First-principles data

Task: estimate the r2SCAN+rVV10 shifted to the HSE06 gap result for monoclinic Br₈NaPu₂Rb (P2/m).
Answer: threshold energy for direct absorption of 1 per micrometer 4.93 eV, calculated E_onset − Eg 1.49 eV, threshold energy for direct absorption of 10 per micrometer 5.95 eV, direct optical absorption coefficient α at λ = 589 nm 0.00 per μm and ideal solar cell efficiency η (thickness L = 0.5 μm, direct absorption) 0.1 %